Simulation summary

* InGaZnO4 in a low-density amorphous state at 5.53 g/cm³, Ga atom (neighbours O at 1.83, 1.84, 1.86 and 1.90 Å; nearest metal Zn at 3.02 Å; 4.4 Å from the defect) at an O vacancy (charge +1; the missing O was bonded to 2 Ga and 2 Zn; nearest metals Zn at 1.8 Å, Ga at 2.1 Å, Ga at 2.4 Å, Zn at 2.6 Å and Ga at 3.1 Å): HSE06 on r2SCAN geometries (remark: a learned potential made the glass; this form is never the stable one in HSE06) s contribution to the local spin moment in the PAW sphere 0.002 electrons, spin-up minus spin-down p occupancy of the atom's PAW sphere 0.003 electrons, l = 2 spin population in the atom's PAW augmentation sphere 0.001 electrons